DFT results

| Crystal | Symmetry | Case | Method | Remark | Result | experiment |
|---|---|---|---|---|---|---|
| MgCoTe2 | No. 115 | - | revPBE | not the ground state; doubtful | softest optical mode frequency at q = 0 (negative if unstable) 65.98 cm⁻¹ | - |
| rutile SnO2 | P42/mnm | +2.4% shear strain between [001] and [100] | PBEsol | - | softest optical mode frequency at q = 0 (negative if unstable) 102.2 cm⁻¹ | - |
| tetragonal CaMnO3 | - | - | PET-OMat-S (machine-learned potential) | - | softest optical mode frequency at q = 0 (negative if unstable) -118.1 cm⁻¹ | - |
| MgZnO2 | No. 156 | uniaxially strained by +3.6% along [0001], zero transverse strain | PBE | - | softest optical mode frequency at q = 0 (negative if unstable) 126.6 cm⁻¹; mean high-frequency relative permittivity 3.824 | - |
| hcp Ni | P63/mmc | - | EAM (force field) | - | softest optical mode frequency at q = 0 (negative if unstable) 140.4 cm⁻¹ | - |
| MoZrSe4 | No. 187 | -2% (0001) biaxial strain | GFN1-xTB (tight binding) | doubtful: it relaxed to a cell whose proportions differ from the given one's by over 8% | softest optical mode frequency at q = 0 (negative if unstable) 17.37 cm⁻¹ | - |
| Zr3Ag | No. 221 | -0.5% (001) biaxial strain | r2SCAN | - | softest optical mode frequency at q = 0 (negative if unstable) 101.4 cm⁻¹ | - |
| Cd2Mg2ZnTe5 | No. 160 | - | SevenNet-0 (machine-learned potential) | - | softest optical mode frequency at q = 0 (negative if unstable) 21.35 cm⁻¹ | - |
| In2GaAlSb4 | No. 25 | - | PBE | - | softest optical mode frequency at q = 0 (negative if unstable) 43.50 cm⁻¹ | - |
| Ba2TiRuO6 | No. 123 | - | SevenNet-0 (machine-learned potential) | - | softest optical mode frequency at q = 0 (negative if unstable) -174.6 cm⁻¹ | - |
| BaAl4 | I4/mmm | +4.5% biaxial strain in the (001) plane | PBE+D3 | - | softest optical mode frequency at q = 0 (negative if unstable) 62.93 cm⁻¹ | - |
| CdHgTe2 | No. 156 | at 1 GPa | PW91 | - | softest optical mode frequency at q = 0 (negative if unstable) 20.62 cm⁻¹ | - |
| wurtzite CdS | P63mc | +3% biaxial strain in the (0001) plane, other dimensions held | CHGNet 0.3.0+D3(BJ) (machine-learned potential) | - | softest optical mode frequency at q = 0 (negative if unstable) 63.79 cm⁻¹ | - |
| Ge4C | No. 119 | - | PET-MAD-S 1.6 (machine-learned potential) | - | softest optical mode frequency at q = 0 (negative if unstable) 63.09 cm⁻¹ | - |
| CaBe2CS | No. 156 | - | SevenNet-l3i5 (machine-learned potential) | - | softest optical mode frequency at q = 0 (negative if unstable) 165.8 cm⁻¹ | - |
| B1 LiCl | - | -2% (001) biaxial strain | r2SCAN | - | softest optical mode frequency at q = 0 (negative if unstable) 147.3 cm⁻¹; mean high-frequency relative permittivity 2.858; n_avg (long-wavelength limit, mean over directions) 1.690; optical anisotropy Δn (ne − no) 0.005 | unstrained LiCl (Fm-3m): electronic permittivity 2.78; unstrained LiCl (rocksalt, Fm-3m): refractive index 1.66 (single crystal) |
| HgCdSe2 | P3m1 | - | PBEsol | - | softest optical mode frequency at q = 0 (negative if unstable) 26.04 cm⁻¹ | - |
| BAs | P63/mmc | +1% biaxial strain in the (0001) plane | GFN1-xTB (tight binding) | - | softest optical mode frequency at q = 0 (negative if unstable) -187.9 cm⁻¹ | - |
| Sc2CO | No. 156 | constrained to the Ga2CO lattice | SevenNet-0 (machine-learned potential) | - | softest optical mode frequency at q = 0 (negative if unstable) 74.80 cm⁻¹ | - |
| Mg2ZnO3 | No. 164 | +1% (0001) biaxial strain | rigid-ion Morse (force field) | - | softest optical mode frequency at q = 0 (negative if unstable) 152.2 cm⁻¹ | - |
| Ba2PbSnO6 | No. 123 | - | PBE | - | softest optical mode frequency at q = 0 (negative if unstable) -119.3 cm⁻¹ | - |
| RbLiS2 | No. 156 | - | SevenNet-0+D3(BJ) (machine-learned potential) | - | softest optical mode frequency at q = 0 (negative if unstable) -100.1 cm⁻¹ | - |
| MoSe2 | - | sheet, biaxial in-plane strain ε = -0.5% | PBEsol | - | softest optical mode frequency at q = 0 (negative if unstable) 168.1 cm⁻¹ | - |
| CuAu-I ordered InGaAs2 | No. 115 | +1.5% [110] uniaxial strain | PBE | - | softest optical mode frequency at q = 0 (negative if unstable) 59.49 cm⁻¹ | - |
| LiHgP | No. 216 | - | r2SCAN+D3(BJ) | doubtful | softest optical mode frequency at q = 0 (negative if unstable) 158.3 cm⁻¹ | - |
| In6PAs2Sb3 | No. 156 | - | r2SCAN | - | softest optical mode frequency at q = 0 (negative if unstable) 25.04 cm⁻¹ | - |
| Ga2AlAs3 | No. 44 | +0.8% [010] uniaxial strain | PET-OMat-S (machine-learned potential) | - | softest optical mode frequency at q = 0 (negative if unstable) 76.18 cm⁻¹ | - |
| Cu3PS2Se2 | No. 5 | +4.5% [100]/[010] shear strain | PBEsol | - | softest optical mode frequency at q = 0 (negative if unstable) 58.34 cm⁻¹ | - |
| InGaS2 | No. 187 | - | PBE+D3(BJ) | - | softest optical mode frequency at q = 0 (negative if unstable) 18.03 cm⁻¹ | - |
| YRu3GaBi | P-6m2 | - | SevenNet-l3i5 (machine-learned potential) | - | softest optical mode frequency at q = 0 (negative if unstable) -48.36 cm⁻¹ | - |
| Mg4Bi2BrCl | No. 10 | - | PBE | doubtful: the cells may differ in a second way, such as a distortion that only some of them made, so their differences needn't come from the stated change | softest optical mode frequency at q = 0 (negative if unstable) -40.47 cm⁻¹ | - |
| ZnAl | No. 166 | +2% (0001) biaxial strain | PBE+D3 | - | softest optical mode frequency at q = 0 (negative if unstable) 109.0 cm⁻¹ | - |